- Ba-Pt-Sn compound BaPtSn3 (I4mm): r2SCAN+SOC ΔHf -0.72 eV atom⁻¹
- Ga3ScSe4Te2 (C2): PET-OMAD-S (machine-learned potential) ΔHf -0.55 eV atom⁻¹
- silver metagermanate (P212121): DFT-LDA (remark: doubtful: it includes the strain energy of another functional's geometry) ΔHf -0.98 eV atom⁻¹
- PbGe3 (Cmcm): DFT (PBEsol) ΔHf 0.17 eV atom⁻¹
- Bi4As2S3 (P-3m1): DFT-LDA ΔHf -0.23 eV atom⁻¹
- AuCuAl2Se4 (gold copper aluminum selenide) (I-4): DFT (PBEsol) ΔHf -0.52 eV atom⁻¹
- In3RhGa2 (Immm): HSE06 hybrid DFT ΔHf -0.24 eV atom⁻¹
- Ru2TaNbN4 (ruthenium tantalum niobium nitride) (P3m1): RPA@r2SCAN ΔHf -0.07 eV atom⁻¹